First-principles data

At the a mean-field microkinetic model on rev-vdW-DF2 (worse than guessing on published processes) level, thermal-mode ALD Mo on Mo(110) (precursor: MoF₆, co-reactant: CH₃CH₂OH) (doses: 10 Pa for 2 s then 100 Pa for 10 s, with 5 s purges) (remark: this model missed its lab check; no growth of Mo, with solid MoF3 favoured; that may be false, as this functional puts deposition too far uphill) shows a net growth per cycle (GPC) of Mo at 300 °C of 0.00 atoms/nm² and a net growth per cycle (GPC) of Mo at 400 °C of 0.00 atoms/nm².